First-principles data

Crystal	Symmetry	Case	Functional	Result
La2Zr2O5Te2	I4/mmm	at 6 GPa	PET-MAD-S 1.6 (machine-learned potential)	atomic volume 19.3 Å³/atom
cubic CdO2	No. 205	(110) biaxial strain, ε∥ = -3.6%, ε⊥ = 0	r2SCAN	softest optical mode frequency at q = 0 (negative if unstable) 66.27 cm^-1; ⟨ε∞⟩ 3.856; static refractive index n(0) averaged over directions 1.964